Computed values

1. Cs2NaAlP2 (cesium sodium aluminum phosphide) (space group #72): r2SCAN meta-GGA mass per unit volume 3.57 g/cm³, signed distance to the hull of all other phases (positive above) -64 meV/atom, cohesive energy 2.83 eV/atom